With ωB97M-V//PBE0-D3(BJ), we obtain for the gas-phase reaction S(NEtMe)2 → S(NHMe)(NEtMe) + C2H4 (remark: not checked against measurements) an activation enthalpy at 298 K (one step) of 284.5 kJ/mol, a Gibbs energy of activation at 298 K and 1 bar (one step) of 286 kJ/mol, a Gibbs energy of activation at 500 K and 1 bar (one step) of 287 kJ/mol and a Gibbs energy of activation at 700 K and 1 bar (one step) of 287 kJ/mol.
Calculations on MoCl5 adsorbed on a full inhibitor layer of thiophene (bound by thiophene → C4H4S*; 2.6 per nm²), less one molecule per cell, on pristine Mo(110) (surface cell area 1.54 nm², p = 10 Pa) with transition-state theory on rev-vdW-DF2//r2SCAN+rVV10 (remark: not checked against measurements; with estimated vibrations) yield a log10 of the equilibrium fractional coverage by the intact molecule, ignoring reactions (400 °C) of 0.0.
Calculations on the reaction Al(CH3CH(CH2)CH3)(acac)* → Al(CH3CH(CH2)CH3)* + acac* on Al-terminated θ-CuAl2(001) (acac: acetylacetonate) with harmonic transition-state theory on RPBE//rev-vdW-DF2 (remark: DFT didn't follow the whole path) yield a log10 of the forward rate constant in s⁻¹ (200 °C) of 2.3, a log10 of the forward rate constant in s⁻¹ (300 °C) of 4.2 and a log10 of the forward rate constant in s⁻¹ (400 °C) of 5.5.
With r2SCAN + transition-state theory with a kT/h prefactor, we obtain for an O vacancy near the interface of amorphous HfO2 on amorphous InGa3Zn2O8 (2.6 Å into the amorphous InGa3Zn2O8 from interface 2, total charge 0, reaction: the O vacancy + H2 → 2 H on its cations) (remark: one path at one site in one model; the H2 is bound to the site; not checked against measurements) a log10 of the zero-point-corrected forward rate per second (at 125 °C) of 9.5, a log10 of the zero-point-corrected forward rate per second (at 400 °C) of 11.1, a log10 of the zero-point-corrected reverse rate per second (at 125 °C) of -1.1 and a log10 of the zero-point-corrected reverse rate per second (at 400 °C) of 4.9.